DFT results

| formula | space group | case | method | remark | result |
|---|---|---|---|---|---|
| hydroxylated monoclinic ZrO2(-111), with 4.5 bridging OH per nm² | - | reaction [C5H13O2Si]* + Ru(tmm)(CO)3 → [C5H13O2Si]Ru(tmm)(CO)2* + CO (Ru(tmm)(CO)3 = tricarbonyl(trimethylenemethane)ruthenium) at a full inhibitor layer of trimethoxy(propyl)silane (bound by Si(nPr)(OMe)3 + H* → SiC5H13O2* + CH4O; 2.3 per nm²), 1.33 nm² cell | ωB97M-V//r2SCAN+rVV10 | not checked against measurements; from a constrained structure, not a true saddle | transition-state energy (relative to the separated reactants) 3.79 eV; activation barrier (from the adsorbed state) 4.35 eV |
| Cu | Fm-3m, no. 225 | Mo-F pair (Mo on Cu's site and F on Cu's site), 108-site supercell, 2.10 Å apart, on lattice sites 2.53 Å apart, sharing 4 host neighbours | r2SCAN | this method missed its lab check on indium's pairs in Cu and Ag | binding energy (positive if they attract) 0.220 eV |